derived from a sum over the Fermi surface (r2SCAN on LDA's structure, without spin-orbit coupling) run on rhombohedral Li4ZnSi2 in R-3m finished: ħω_p,max − ħω_p,min = 3.54 eV